Computed values

According to transition-state theory on optB88-vdW//r2SCAN+rVV10, WCl5 adsorbed on a full inhibitor layer of bis(dimethylamino)dimethylsilane (bound by SiMe2(NMe2)2 + H* → SiC4H12N* + C2H7N; 2.1 per nm²) on amorphous SiO2 with 4.1 OH per 100 Å² of surface (1.45 nm² cell) (remark: not checked against measurements; one patch of a glass that a learned potential made; the slab has a lower form; with estimated vibrations) has a Arrhenius activation energy of molecular desorption (400 °C) of 1.01 eV, a log10 of the rate constant of molecular desorption in s⁻¹ (250 °C) of 7.3, a log10 of the rate constant of molecular desorption in s⁻¹ (400 °C) of 9.5 and a log10 of the rate constant of molecular desorption in s⁻¹ (550 °C) of 10.9.

According to rev-vdW-DF2, AlCl2F adsorbed on Al-terminated γ-TiAl(110) has a zero-point energy change on adsorption of 0.01 eV, a net Bader charge on the adsorbate of -1.31 e, a work function change on adsorption (one adsorbate per 1.37 nm²) of 0.42 eV and a highest harmonic wavenumber of the adsorbate of 471 cm-1.

According to B2GP-PLYP-D3(BJ)//ωB97X-D3(BJ), the gas-phase dissociative ionization e⁻ + SnMe3(CF3) → SnMe2(CF3) + CH3⁺ + 2 e⁻ (remark: not checked against measurements) has a thermochemical threshold energy at 0 K of 12.73 eV.

At the ωB97M-V//ωB97X-D3(BJ) level, the gas-phase dissociative electron attachment e⁻ + ScCl2 → ScCl + Cl⁻ (remark: not checked against measurements; a ground state's spin is unsure; spin-contaminated) shows a thermochemical threshold energy at 0 K of 1.38 eV.

At the r2SCAN+rVV10 level, pyridine adsorbed on Si(100)-(2×1), with one NH2 and one H on each dimer, and every NH2 on the same side of the row (coverage 0.85 per nm², intact) shows a shortest hydrogen bond (N-H···N, from the surface's H to the acceptor) of 2.01 Å.

According to PBE0-D3(BJ) on r2SCAN+rVV10 geometries, one He atom in hydrogenated amorphous carbon (a-C:H, 36 at.% H, C96H54 cell) (at one cell's lowest site, centred 2.65 Å from the nearest atom of the undisturbed glass, closest contact He to H 2.65 Å) (remark: not checked against measurements; the glass is a bond-switching model) has a solution energy (from the free gas, negative if bound) of -0.04 eV.

At the DFT-r2SCAN level, a Ga atom (bonded to 5 O; 3.43 Å from the defect) at interstitial H (charge -1; as a hydroxyl; nearest metals Zn at 2.4 Å, Zn at 2.5 Å, In at 2.6 Å, Zn at 3.0 Å and Ga at 3.4 Å) in InGaZnO4 (amorphous) (remark: such values missed their lab check; a learned potential made the glass; metals trap two of the electrons, and in HSE06 such forms are almost never as stable as charge +1; the sign means little, as η is near 1) shows a quadrupole coupling C_Q of ⁷¹Ga of 9.1 MHz and a field-gradient asymmetry η of 0.90.

According to transition-state theory on rev-vdW-DF2//r2SCAN+rVV10, the reaction HfCp(NMe2)3 → Hf(C5H5)(NMe2)2* + NMe2* (HfCp(NMe2)3 = (cyclopentadienyl)tris(dimethylamido)hafnium) on amorphous Ta2O5 with 4.7 OH per 100 Å² of surface (1.27 nm² cell, gas at 10 Pa) (remark: this method missed its lab check on sticking probabilities; one patch of a glass that a learned potential made; the slab has a lower form; with estimated vibrations) has a log10 of the rate constant of the reaction from the adsorbed state in s⁻¹ (250 °C) of 10.1.

According to DFT-HSE06, La on Zr's site in monoclinic ZrO2 (space group P21/c) (charge 0, spin 1/2, about C1 symmetry, nucleus: O with 2 Zr at 2.05 to 2.12 Å, 1 O at 2.10 Å and 1 La at 2.37 Å, with the most spin) (remark: a lower, rearranged state exists) has a principal ¹⁷O hyperfine value (smallest in size) of 23.2 MHz, a principal ¹⁷O hyperfine value (middle in size) of 24.7 MHz, a principal ¹⁷O hyperfine value (largest in size) of -218 MHz and a core-polarization part of the isotropic ¹⁷O hyperfine coupling of 69.6 MHz.

At the RPBE on rescaled PBEsol geometries level, the (30-32) surface of hexagonal ruthenium (space group P63/mmc, No. 194) (unreconstructed, terrace ending in a close pair of planes, vicinal to (10-11), second lowest-energy edge termination in PBEsol, whose least coordinated atom is Ru with 6 neighbours) (remark: not checked against measurements) shows a work function of 4.5 eV. When Ru (hcp, P63/mmc) is measured, the work function is 4.52 eV (photoelectric).

According to LAK on r2SCAN geometries, Mo-substituted ZnO (P63mc, Zn-site dopant fraction 2.08%, dopant density 8.8×10²⁰ cm⁻³) (periodic array of neutral dopants, at the undoped r2SCAN lattice, no spin-orbit coupling) (remark: not checked against measurements) has a Fermi level above the conduction band edge (undoped host with as many electrons in rigid bands) of 1.437 eV and a density of states at the Fermi level (undoped host with as many electrons in rigid bands) of 2.6e+21 per eV per cm³.

According to transition-state theory on rev-vdW-DF2//r2SCAN+rVV10, the reaction MoO2Cl2 → MoO2Cl* + Cl* at a full inhibitor layer of ethanethiol (bound by EtSH → C2H5S* + ½ H2; 5.9 per nm²) on bare Mo(110) (1.54 nm² cell, gas at 10 Pa) (remark: not checked against measurements; from a constrained structure, not a true saddle; the adsorbed precursor is ionized, so this holds only at about one per cell; the top may be a constrained point on the way into the layer; with estimated vibrations) has a log10 of the rate constant of the reaction from the adsorbed state in s⁻¹ (400 °C) of 2.6.